Computed values

K3SbBr6 (P21/c) was studied in r2SCAN+rVV10, where its mean Bader charge (K) equals 0.85 e, its mean Bader charge (Sb) equals 1.46 e and its mean Bader charge (Br) equals -0.67 e.
C9H9N3O4 (#2) was studied in r2SCAN+rVV10, where its volume equals 9.5 Å³ per atom.
Rb2LiCrBr6 (rubidium lithium chromium bromide) (#164) was studied in HSE06, where its computed least direct gap equals 3.11 eV.
Within r2SCAN, YPdIn (P-62m) is found to have a formation energy of -0.90 eV per atom.
Within r2SCAN, intermetallic CoNi3Pt (#11) is found to have a log moment slope with log volume of 0.53 and a hydrostatic bulk modulus of 219 GPa.
CaTi2O5 (calcium titanium oxide) (#63) was studied in r2SCAN, where its energy above hull equals 108 meV/atom, its cohesive energy equals 6.51 eV/atom and its density equals 3.02 g/cm³.
Within r2SCAN, PtSe2 (platinum selenide) (#63) is found to have a states at the Fermi level of 0.30 per eV per atom.
Within r2SCAN, intermetallic LiPaPt6 (#123) is found to have an absorption of a small sphere in water (400 to 700 nm) of 10 μm²/μm³ and an absorption of a small sphere in water (700 to 1350 nm) of 4.3 μm²/μm³.
HfZrCS (#164) was studied in r2SCAN (remark: metallic, and in good metals electrons carry most of the heat), where its bulk over shear modulus equals 1.41, its longitudinal sound speed equals 6.35 km/s, its transverse sound speed equals 3.83 km/s, its mean sound speed equals 4.24 km/s, its Debye temperature equals 509 K and its minimum lattice thermal conductivity equals 1.3 W/(m K).
Within r2SCAN, intermetallic Sr8InGa2 (#44) is found to have a plasma frequency of 1.27 eV, a rms Fermi velocity of 2.70 ×10⁵ m/s, a resistivity times mean free path of 87.8 ×10⁻¹⁶ Ω m², a lowest plasma frequency of 1.03 eV, a highest plasma frequency of 1.53 eV and a resistivity times mean free path along best axis of 59.0 ×10⁻¹⁶ Ω m².
Within r2SCAN+rVV10, K2ZnCl4 (potassium zinc chloride) (#33) is found to have a mean Bader basin volume (K) of 21.7 Å³, a mean Bader basin volume (Zn) of 12.2 Å³ and a mean Bader basin volume (Cl) of 33.8 Å³.
Within r2SCAN, LaYIr4 (F-43m) is found to have a formation energy of -0.80 eV per atom.
LaRhIr2B (P4/mmm) was studied in r2SCAN (remark: metallic, and in good metals electrons carry most of the heat), where its bulk over shear modulus equals 2.66, its longitudinal sound speed equals 4.71 km/s, its transverse sound speed equals 2.36 km/s, its mean sound speed equals 2.64 km/s, its Debye temperature equals 314 K and its minimum lattice thermal conductivity equals 0.84 W/(m K).
Within r2SCAN, intermetallic Sc8Zr (#42) is found to have a magnetisation of 0.13 T and a spin polarisation at Fermi level of 38 %.
Within r2SCAN+U, K3NpPu2O9 (potassium neptunium plutonium oxide) (#8) is found to have a largest spin moment within a sphere of 3.44 μB.
intermetallic Sr3Au4Sn2 (#12) was studied in r2SCAN, where its field gradient Vzz (Sn) equals 16.1 ×10²¹ V/m² and its field gradient's asymmetry (Sn) equals 0.49.
Ru2NbSn (I4/mmm) was studied in r2SCAN, where its shear modulus equals 93.8 GPa, its Young's modulus equals 248 GPa, its Poisson ratio equals 0.32, its density equals 10.7 g/cm³, its hydrostatic bulk modulus equals 233 GPa and its universal anisotropy index equals 0.31.
Within r2SCAN, Rb3Hg2F7 (rubidium mercury fluoride) (#139) is found to have a volume of 19.7 Å³ per atom.
Within r2SCAN+SOC, TlFe(CO3)2 (#148) is found to have a magnetic anisotropy constant of 0.022 MJ/m³ and a magnetic anisotropy energy of 0.018 meV per magnetic atom.
Na2Cu(SeO4)2 (#2) was studied in r2SCAN+U, where its mean spins with what they induce (Cu) equals 1 μB.
Within r2SCAN, La5Pd2Au (I4/mcm) is found to have a nearest neighbours (Pd–Pd) of 2.96 Å, a nearest neighbours (La–Pd) of 3.09 Å and a nearest neighbours (La–Au) of 3.36 Å.
Tl3CeSb2S6 (#12) was studied in r2SCAN+rVV10, where its electrons per atom (filled shells, Sb 5s) equals 1.9, its band centre from the Fermi level (filled shells, Sb 5s) equals -8.88 eV, its electrons per atom (filled shells, Sb 5p) equals 2.2, its electrons per atom (filled shells, S 3p) equals 4.6 and its band centre from the Fermi level (filled shells, S 3p) equals -3.55 eV.
intermetallic VFe6Al (#123) was studied in r2SCAN, where its resistivity times mean free path along worst axis equals 15.7 ×10⁻¹⁶ Ω m² and its spin polarisation of current equals 63 %.
ordered W0.5Mo0.5O3 (#14) was studied in r2SCAN, where its electron mass (normal to the ab plane) equals 0.27 m_e, its electron mass (along b) equals 0.31 m_e and its electron mass (along a) equals 0.33 m_e.
intermetallic CaIrInSn (#36) was studied in r2SCAN, where its shear modulus equals 39.8 GPa, its Young's modulus equals 103 GPa, its Poisson ratio equals 0.29, its density equals 8.67 g/cm³, its hydrostatic bulk modulus equals 80.2 GPa and its universal anisotropy index equals 0.75.
Within r2SCAN+rVV10, P2O3F4 (Pcca) is found to have a mean Bader charge (P) of 3.91 e, a mean Bader charge (O) of -1.52 e and a mean Bader charge (F) of -0.81 e.
Within r2SCAN+rVV10, Rb2YbCuCl6 (rubidium ytterbium copper chloride) (#225) is found to have a site moments (Yb) of 0.61 μB and a site moments (Cu) of 0.28 μB.
La3Pt8Sb (lanthanum platinum antimonide) (#160) was studied in r2SCAN, where its states at the Fermi level per eV per atom of its element (La 5d) equals 0.40, its states at the Fermi level per eV per atom of its element (La 4f) equals 0.060, its states at the Fermi level per eV per atom of its element (Pt 5d) equals 0.37, its states at the Fermi level per eV per atom of its element (Sb 5s) equals 0.022 and its states at the Fermi level per eV per atom of its element (Sb 5p) equals 0.74.
Ag2MgSnTe4 (silver magnesium tin telluride) (#121) was studied in HSE06, where its computed least direct gap equals 0.84 eV, its computed band gap with spin-orbit coupling equals 0.61 eV and its computed least direct gap with spin-orbit coupling equals 0.61 eV.
Within r2SCAN, Pd3Ge4 (palladium germanide) (#166) is found to have a nearest neighbours (Pd–Ge) of 2.51 Å.
Within r2SCAN, UZrRh6 (P4/mmm) is found to have a resistivity times mean free path along worst axis of 11.4 ×10⁻¹⁶ Ω m².
Within r2SCAN, Li2Ce2O2TeSe (#99) is found to have a volume of 19.8 Å³ per atom.